Computed values

We ran r²SCAN ΔSCF on aluminum-site germanium adjacent to nitrogen-site sulfur in aluminum nitride (AlN) (charge -2, atom: Al with 3 N at 1.85 to 1.88 Å and 1 S at 2.22 Å, 2.2 Å from the defect) (remark: such values missed their lab check, which had only other elements) and found that its change in aluminum 2p binding energy from its perfect-crystal value is -0.55 eV, its initial-state component of the aluminum 2p XPS chemical shift, referenced to the defect-free host is -0.35 eV and its final-state relaxation contribution to the Al 2p BE shift from the perfect-lattice value is -0.20 eV.

We ran HSE06 ΔSCF on r²SCAN geometries on boron-site aluminum adjacent to a nitrogen antisite on the boron site in h-boron nitride (P63/mmc) (at the measured lattice, charge 0, atom: Al with 4 N at 1.75 to 2.08 Å, part of the defect) (remark: such values missed their lab check, which had only other elements) and found that its Al 2p core-level shift with respect to Al_B in the 0 charge state is 0.17 eV.

When an Al atom (bonded to 3 O at 1.76 to 1.80 Å and 1 Al at 2.72 Å; 1.6 Å from the defect's centre; 3.1 Å into the amorphous Al2O3 from the interface) at an O vacancy (charge 0; 3.1 Å into the amorphous Al2O3 from the interface) in a stack of a-HfO2-coated a-Al2O3 is calculated with PBEsol ΔSCF on HSE06 geometries (remark: atoms' shifts narrowly missed their lab check; one small model of the interface; the frozen core made Al's shifts 12% off in test molecules), the EB − ⟨EB⟩ for Al 2p (average taken inside the amorphous Al2O3 without the defect) is -0.50 eV, the initial-state component of the Al 2p binding-energy shift, referenced to the average peak position inside the pristine a-Al2O3 is -0.01 eV and the final-state shift ΔEFS(Al 2p) vs. the mean line inside a-Al2O3 without the defect is -0.49 eV.

When Al on Zr's site next to Ge on Zr's site in monoclinic ZrO2 (P21/c) (charge -1, atom: Al with 6 O at 1.88 to 2.23 Å, part of the defect) is calculated with HSE06 ΔSCF on r²SCAN geometries (remark: such values missed their lab check, which had only other elements), the Al 2p core-level shift with respect to Al_Zr in the -1 charge state is -0.30 eV.

We ran LAK ΔSCF on r²SCAN geometries on an Al atom (bonded to 1 F at 1.95 Å and 8 Ti at 2.72 to 3.19 Å; bonded to the added F; in the electrode's outer plane) at F on O's site (1.8 Å into the amorphous HfO2 from the electrode's outer plane) in a stack of amorphous HfO2 film with Ti3AlC(001) top and bottom electrodes (remark: atoms' shifts narrowly missed their lab check; one small model of the interface; the stack's own moments are left out; the frozen core made Al's shifts 12% off in test molecules) and found that its ΔEB(Al 2p) relative to the electrode-interior average without the defect is 0.80 eV.

We ran HSE06 ΔSCF on an Al atom (bonded to 4 O at 1.71 to 1.80 Å; 1.8 Å from the defect's centre; 1.8 Å into the amorphous Al2O3 from the interface) at an O vacancy (charge 0; at the interface) in a stack of Al2O3/cation-terminated In0.5Ga0.5As(001) (remark: atoms' shifts narrowly missed their lab check; one small model of the interface; the alloy is an ordered stand-in; includes a wider rearrangement of the stack; its carriers may lie in a trap of the stack's own; atoms move off their sites; the frozen core made Al's shifts 12% off in test molecules) and found that its ΔEB(Al 2p) relative to the same atom in the defect-free system is 0.64 eV.

When yttrium-site aluminum adjacent to oxygen-site fluorine in cubic yttria (Ia-3) (charge +1, on the Y site with 6 O at 2.25 to 2.33 Å, atom: Al with 4 O at 1.82 to 1.88 Å, part of the defect) is calculated with PBEsol ΔSCF on r²SCAN geometries (remark: such values missed their lab check, which had only other elements), the Al 2p core-level shift with respect to Al_Y in the 0 charge state is 0.18 eV.

When magnesium-site aluminum adjacent to a magnesium monovacancy in magnesium oxide (MgO) (charge -1, atom: Al with 6 O at 1.90 to 2.07 Å, part of the defect) is calculated with PBEsol ΔSCF on r²SCAN geometries (remark: such values missed their lab check, which had only other elements), the Al 2p core-level shift with respect to Al_Mg in the +1 charge state is -0.83 eV.

When an Al atom (bonded to 5 O at 1.77 to 2.09 Å; 4.6 Å from the defect's centre; 1.8 Å into the amorphous Al2O3 from the interface) at interstitial H (charge +1; 0.1 Å into the amorphous Al2O3 from the interface) in a stack of a-Al2O3-coated a-SiO2 is calculated with PBEsol ΔSCF on HSE06 geometries (remark: atoms' shifts narrowly missed their lab check; one small model of the interface; includes a wider rearrangement of the stack; the frozen core made Al's shifts 12% off in test molecules), the EB − ⟨EB⟩ for Al 2p (average taken inside the amorphous Al2O3 without the defect) is 1.12 eV, the initial-state component of the Al 2p binding-energy shift, referenced to the average peak position inside the pristine a-Al2O3 is 1.11 eV and the final-state shift ΔEFS(Al 2p) vs. the mean line inside a-Al2O3 without the defect is 0.01 eV.

We ran HSE06 ΔSCF on an Al atom (bonded to 1 F at 1.73 Å and 4 O at 1.80 to 1.96 Å; bonded to the added F; 1.7 Å into the amorphous Al2O3 from the interface) at an O vacancy with added F (charge +1; 1.4 Å into the amorphous Al2O3 from the interface) in a stack of bixbyite In2O3(001) capped with amorphous Al2O3 (remark: atoms' shifts narrowly missed their lab check; one small model of the interface; the frozen core made Al's shifts 12% off in test molecules) and found that its EB − ⟨EB⟩ for Al 2p (average taken inside the amorphous Al2O3 without the defect) is 0.43 eV.

When an Al atom (bonded to 5 O at 1.80 to 1.99 Å; 5.0 Å into the amorphous Al2O3 from the electrode's outer plane) in a stack of amorphous Al2O3 between Mo(110) electrodes is calculated with PBEsol ΔSCF on r²SCAN geometries (remark: atoms' shifts narrowly missed their lab check; one small model of the interface; the stack has a lower, rebuilt form; the shift's zero is unsure by a few tenths of an eV; the frozen core made Al's shifts 12% off in test molecules), the ΔBE(Al 2p) vs. the mean in amorphous Al2O3 at 3–5.5 Å from the metal is 0.15 eV, the initial-state Al 2p binding-energy shift, referenced to the average in the a-Al2O3 at 3–5.5 Å from the metal is 0.19 eV and the final-state contribution to the Al 2p core-level shift relative to the mean line in amorphous Al2O3 3 to 5.5 Å from the metal is -0.04 eV.

We ran r²SCAN ΔSCF on zinc-site aluminum adjacent to a hydrogen interstitial defect in zinc-blende ZnS (F-43m) (charge 0, atom: Al with 1 H at 1.64 Å and 4 S at 2.32 to 2.56 Å, part of the defect) (remark: such values missed their lab check, which had only other elements) and found that its Al 2p core-level shift with respect to Al_Zn in the +1 charge state is -1.08 eV, its initial-state component of the Al 2p XPS chemical shift, referenced to aluminum substituting for zinc in the +1 charge state is -1.03 eV and its final-state component of the Al 2p CLS (vs. Al_Zn with q = +1) is -0.05 eV.

When an Al atom (bonded to 4 O at 1.70 to 1.84 Å; 3.0 Å from the defect's centre; 1.9 Å into the amorphous Al2O3 from the interface) at an O vacancy with added S (charge +2; 0.7 Å into the amorphous InGaZnO4 from the interface) in a stack of a-Al2O3-coated a-InGaZnO4 is calculated with HSE06 ΔSCF (remark: atoms' shifts narrowly missed their lab check; one small model of the interface; includes a wider rearrangement of the stack; atoms move off their sites; the frozen core made Al's shifts 12% off in test molecules), the EB − ⟨EB⟩ for Al 2p (average taken inside the amorphous Al2O3 without the defect) is 0.58 eV.

When an Al atom (bonded to 3 N at 1.89 to 1.95 Å; 1.8 Å from the defect's centre; 5.8 Å into the Al0.25Ga0.75N from the interface at the metal face (0001) of Al0.25Ga0.75N) at an N vacancy (charge 0; spin moment 1 μB; 5.8 Å into the Al0.25Ga0.75N from the interface at the N face (000-1) of Al0.25Ga0.75N) in a stack of Si3N4 on polar-face Al0.25Ga0.75N is calculated with HSE06 ΔSCF (remark: atoms' shifts narrowly missed their lab check; one small model of the interface; the mean of any spin-split line; the frozen core made Al's shifts 12% off in test molecules), the ΔEB(Al 2p) relative to the same atom in the defect-free system is -0.02 eV.

We ran r²SCAN ΔSCF on hafnium-site aluminum adjacent to hafnium-site gallium in HZO (HfZrO4) (Pc) (polar orthorhombic phase, Hf and Zr in alternate (001) planes, charge -2, atom: Al with 6 O at 1.86 to 2.16 Å, part of the defect) (remark: such values missed their lab check, which had only other elements) and found that its Al 2p core-level shift with respect to Al_Hf in the -1 charge state is -0.52 eV, its initial-state component of the Al 2p XPS chemical shift, referenced to aluminum substituting for hafnium in the -1 charge state is -0.55 eV and its final-state component of the Al 2p CLS (vs. Al_Hf with q = -1) is 0.03 eV.

We ran r²SCAN ΔSCF on lanthanum-site aluminum adjacent to a hydrogen interstitial defect in hexagonal lanthana (charge -1, atom: Al with 4 O at 1.78 to 1.82 Å, part of the defect) (remark: such values missed their lab check, which had only other elements) and found that its Al 2p core-level shift with respect to Al_La in the 0 charge state is -0.10 eV, its initial-state component of the Al 2p XPS chemical shift, referenced to aluminum substituting for lanthanum in the 0 charge state is -0.10 eV and its final-state component of the Al 2p CLS (vs. Al_La with q = 0) is 0.00 eV.

When Te on As's site in zinc-blende AlAs (F-43m) (charge +1, atom: Al with 3 As at 2.43 Å and 1 Te at 2.69 Å, 2.7 Å from the defect) is calculated with r²SCAN ΔSCF (remark: such values missed their lab check, which had only other elements; one k-point can split like atoms by about 0.3 eV), the change in aluminum 2p binding energy from its perfect-crystal value is 0.57 eV, the initial-state component of the aluminum 2p XPS chemical shift, referenced to the defect-free host is 0.57 eV and the final-state relaxation contribution to the Al 2p BE shift from the perfect-lattice value is 0.00 eV.

We ran r²SCAN ΔSCF on HSE06 geometries on an Al atom (bonded to 4 O at 1.69 to 1.82 Å; 3.3 Å from the defect's centre; 2.7 Å into the amorphous Al2O3 from the interface) at a Si dangling bond (backed by two Si and one O) with P in place of the Si (charge 0; 0.5 Å into the Si from the interface) in a stack of Al2O3 on (001)-oriented Si (remark: atoms' shifts narrowly missed their lab check; one small model of the interface; the frozen core made Al's shifts 12% off in test molecules) and found that its ΔEB(Al 2p) relative to the same atom in the defect-free system is -0.07 eV.

When an Al atom (bonded to 4 O at 1.69 to 1.95 Å; 3.2 Å from the defect's centre; 0.3 Å into the amorphous InGaZn4O7 from the interface) at an O vacancy (charge 0; 1.0 Å into the amorphous InGaZn4O7 from the interface) in a stack of a-Al2O3-coated a-InGaZn4O7 is calculated with r²SCAN ΔSCF on HSE06 geometries (remark: atoms' shifts narrowly missed their lab check; one small model of the interface; includes a wider rearrangement of the stack; atoms move off their sites; the frozen core made Al's shifts 12% off in test molecules; includes this model's interface dipole), the EB − ⟨EB⟩ for Al 2p (average taken inside the amorphous Al2O3 without the defect) is 0.20 eV.